Simulation summary

Task: estimate the PBEsol against the same mixture relaxed again result for Cu2Ta4O11 [C2/c, monoclinic] (compare: mixture).
Answer: PBEsol energy relative to the mixture of competing phases 28 meV per atom

Q: What does PBEsol against the same mixture relaxed again give for Pb4Bi2Te [R-3m, rhombohedral] (compare: mixture)?
A: The PBEsol energy relative to the mixture of competing phases is 68 meV per atom.